Calculated properties

- K2O6BrCl in No. 160: HSE06@PBE computed band gap 5.92 eV
- TaNb4N5 in No. 187: r²SCAN+rVV10 density of states within about 0.4 eV of the Fermi level 0.112 states/eV per atom
- InAlO3 in No. 155, Mo_In center, 1 in 8: PBEsol lattice constant a 5.183 Å, lattice constant c 13.57 Å, mean distance from the doped site to its 6 nearest neighbours 2.118 Å, change in volume per atom -0.632 %
- galena (lead sulphide) in No. 225, P_S center, 1 in 16: r2SCAN substitution energy 1.75 eV
- C15 TiCo2, Ni_Co center, 1 in 16: LDA (remark: doubtful: it includes the strain energy of another functional's geometry) substitution energy 0.08 eV
- HfWTi2O8 in Cmm2, neutral Hf-on-Ti antisite (site 1 of 2), 24-atom cell: PBEsol mean outward shift of the defect site's first shell of neighbours 0.045 Å, largest shift of a host atom 0.108 Å
- MgCdO2 in No. 123: PBEsol highest zone-centre vibration of the computed cell 495.2 cm⁻¹
- Cd2SeTe in P3m1, (11-20) surface, 11.1 Å film: LDA ionization potential 5.56 eV
- Al5P2As3 in I-4m2, (100) surface, 5.9 Å film: PET-OMat-S (machine-learned potential) surface energy 0.81 J/m²
- CdZnSeTe in No. 160, (11-20) surface, 4.3 Å film: PET-OMat-S (machine-learned potential) surface energy 0.19 J/m²
- actinium mononitride in No. 186, (10-10) surface, 3.7 Å film: r2SCAN computed band gap 0.41 eV
- W2MoSi6 in No. 71, (010) surface, 7.9 Å film: PBE work function 4.49 eV